{"compound": "LiZr2Sb3", "space_group": "P-4m2, No. 115", "method": "DFT (r2SCAN)", "G-modulus [GPa]": 39, "Young's modulus [GPa]": 102}
{"compound": "tetragonal TlS", "space_group": "I4/mcm", "method": "r²SCAN+rVV10", "G-modulus [GPa]": 15, "Young's modulus [GPa]": 40}
{"compound": "EuRh2Cd2", "space_group": "I4/mmm, No. 139", "method": "DFT (r2SCAN)", "G-modulus [GPa]": 22, "Young's modulus [GPa]": 60}
{"compound": "La3Al4B12", "space_group": "I4/mmm, No. 139", "method": "DFT-PBE", "G-modulus [GPa]": 81, "Young's modulus [GPa]": 200}
{"compound": "ZrNbBe2B2", "space_group": "P63/mmc, No. 194", "method": "DFT (r2SCAN)", "G-modulus [GPa]": 193, "Young's modulus [GPa]": 439}
{"compound": "NdRu2P2", "space_group": "I4/mmm, No. 139", "method": "DFT (r2SCAN)", "G-modulus [GPa]": 64, "Young's modulus [GPa]": 157}
{"compound": "MgBe2N2", "space_group": "Fddd, No. 70", "method": "DFT-PBE", "G-modulus [GPa]": 130.7, "Young's modulus [GPa]": 315}
{"compound": "U2Hf", "space_group": "P63/mmc, No. 194", "system": "without spin polarization", "method": "DFT (r2SCAN)", "G-modulus [GPa]": 79.6, "Young's modulus [GPa]": 194}
{"compound": "magnesium metasilicate perovskite", "method": "DFT (r2SCAN)", "G-modulus [GPa]": 177, "Young's modulus [GPa]": 432, "measured": "shear modulus 184.2 GPa (bridgmanite); MgSiO3 (phase not stated): Young's modulus 90 GPa (ceramic)"}
{"compound": "Co17VO24", "space_group": "P-3m1, No. 164", "method": "r²SCAN+U", "G-modulus [GPa]": 84, "Young's modulus [GPa]": 223}
{"compound": "TlAuS2", "space_group": "P21/c, No. 14", "method": "r²SCAN+rVV10", "G-modulus [GPa]": 8.5, "Young's modulus [GPa]": 23.5}
{"compound": "Rb3La2AuO4", "space_group": "R-3m, No. 166", "method": "DFT (r2SCAN)", "G-modulus [GPa]": 29, "Young's modulus [GPa]": 73}
{"compound": "Sc2TiNi3Si3", "space_group": "Amm2, No. 38", "method": "DFT-PBE", "G-modulus [GPa]": 83, "Young's modulus [GPa]": 209}
{"compound": "ScW3Re2B4", "space_group": "P42/mmc, No. 131", "method": "DFT (r2SCAN)", "G-modulus [GPa]": 187, "Young's modulus [GPa]": 469}
{"compound": "Ti4Ta3V", "space_group": "Im-3m, No. 229", "system": "without spin polarization", "method": "DFT (r2SCAN)", "G-modulus [GPa]": 18.8, "Young's modulus [GPa]": 54.2}
{"compound": "K4AgInTe4", "space_group": "I222, No. 23", "method": "r²SCAN+rVV10", "G-modulus [GPa]": 7, "Young's modulus [GPa]": 19}